Calculated properties

We ran ωB97M-V/SMD//B3LYP-D4 with no outer waters on [Ti(C$_6$H$_5$O$_2$)(OH)(H$_2$O)$_4$]²⁺ in aqueous solution (octahedral, singlet, ligand bound by 1 phenolic O, protonated at phenolic O; ligand, in any protonation state: catecholate) and found that its Wiberg bond order from Ti to the ligand's phenolic O is 1.12, its Ti–hydroxido Wiberg BO is 1.19, its min. Ti–O(aqua) Wiberg bond order (WBO) is 0.33 and its maximum Ti–OH₂ Wiberg bond index is 0.41.